First-principles data

Crystal & Space group & Case & Theory & Remark & Isotropic ²⁹Si hyperfine coupling a [MHz] & Axial ²⁹Si hyperfine coupling b (A∥ = a + 2b) [MHz] \\
\hline
zincblende SiGe & F-43m & Y atom occupying a Si lattice site, an ordered alloy, charge 0, spin 1/2, about Cs symmetry, nucleus: Si with 4 Ge at 2.38 to 2.41 Å, 5.28 Å from the atom with the most spin, mean of 2 alike & DD-PBE0 on HSE06 geometries & sensitive to the k-mesh; the isotropic part lacks core polarization & -5.50 & -0.65 \\
diamond cubic Si & - & complex of a Li interstitial and an Au substitutional, charge -1, spin 1/2, about C1 symmetry, nucleus: Si with 4 Si at 2.36 to 2.37 Å, 5.85 Å from the atom with the most spin & r2SCAN on HSE06 geometries & the isotropic part lacks core polarization & -25.3 & -3.73 \\
3C-SiC & - & Au atom occupying a Si lattice site, 3C polytype, charge 0, spin 3/2, about Td symmetry, nucleus: Si with 4 C at 1.85 to 1.89 Å, 3.12 Å from the atom with the most spin, mean of 12 alike & DD-PBE0 on HSE06 geometries & the isotropic part lacks core polarization & 3.28 & -0.27 \\
beta-Si3N4 & - & complex of a Si antisite on the N site and a C atom occupying a N lattice site, charge +1, spin 1/2, on the N site with 3 Si at a mean 1.73 Å and the N site with 3 Si at a mean 1.73 Å, about C1 symmetry, nucleus: Si with 3 N at 1.70 to 1.72 Å and 1 Si at 2.21 Å, 2.21 Å from the atom with the most spin & r2SCAN on HSE06 geometries & this charge is never the stable one; the isotropic part lacks core polarization & -26.9 & -4.91 \\